r²SCAN gives ScIn2N3 (Cmc2_1) a cell length a of 10.63 Å, a length of lattice vector b of 6.130 Å, a length of lattice vector c of 5.614 Å, a volumetric mass density of 5.751 g cm⁻³, an average nearest-neighbor distance of 2.123 Å and a shortest interatomic contact of 2.102 Å. WC predicts that a (11-20)-oriented MgZnSe2 surface (R3m) (film thickness 8.2 Å) has a conduction band minimum below the vacuum level of 3.75 eV. PET-MAD-S 1.6+D3(BJ) (machine-learned potential) gives GaAlTe2 (P3m1) a Hill shear modulus of 16.23 GPa, an aggregate Young's modulus Y (VRH) of 39.88 GPa, a c11 of 75.36 GPa, a c12 of 19.90 GPa, a c13 of 7.85 GPa and a c33 of 27.88 GPa. GGA-PBEsol predicts that the (100) surface of tetragonal SrTiO3 (I4/mcm) (8.2 Å film) has a surface energy σ of 1.15 J/m².